Calculated properties

| crystal | space group | case | theory | result |
|---|---|---|---|---|
| In1 K1 S2 | P3m1 | - | PBEsol | softest optical mode frequency at q = 0 (negative if unstable) 64.64 cm^-1; average high-frequency dielectric constant 5.274; orientationally averaged refractive index in the long-wavelength limit 2.296 |
| Mg2 Pd1 | P$\bar{3}$m1 | - | EAM (force field) | softest optical mode frequency at q = 0 (negative if unstable) 57.55 cm^-1 |
| Ni2 P2 Zr1 | I4/mmm | under biaxial strain of -0.5% in the (100) plane | HSE06 | softest optical mode frequency at q = 0 (negative if unstable) 158.4 cm^-1 |
| CdI2-type hafnium disulfide | - | - | r2SCAN+D3(BJ) | softest optical mode frequency at q = 0 (negative if unstable) 157.9 cm^-1 |
| Ag2 K2 S4 Th1 | C2/m | uniaxial [100] strain of -0.8% | r2SCAN | softest optical mode frequency at q = 0 (negative if unstable) 57.27 cm^-1 |
| N3 Ti2 Y1 | I4/mmm | under an applied pressure of 1.5 GPa | r2SCAN | softest optical mode frequency at q = 0 (negative if unstable) 193.0 cm^-1 |
| Mo1 Nb2 Ta1 | Immm | - | PET-MAD-S 1.6 (machine-learned potential) | softest optical mode frequency at q = 0 (negative if unstable) 125.9 cm^-1 |
| δ-AuSn | P6$_{3}$/mmc | uniaxial strain ∥ [11$\bar{2}$0]: +1%, transverse dimensions constant | HSE06 | softest optical mode frequency at q = 0 (negative if unstable) 47.99 cm^-1 |